compound; symmetry; system; method; remark; result
NaTi2V3O8; Cm; -; PBE+U; -; "unit-cell edge length a 10.71 angstrom; unit-cell edge length b 6.042 angstrom; c 6.207 angstrom; conventional unit-cell parameter β 125.0 degrees"
Ag3Au; P4/mmm; -; r2SCAN meta-GGA; doubtful: it includes the strain energy of another functional's geometry; formation energy from the elements -0.03 eV/atom
MnFeB8; C2/m; -; PET-OMat-S (machine-learned potential); -; mean atomic volume 7.3 Å³ per atom
HfNbO4; R-3m; -3% equibiaxial strain in (0001); PET-OMat-S (machine-learned potential); -; "E_strain 23.27 meV/atom; mean in-plane stress (negative in compression) -11.09 GPa"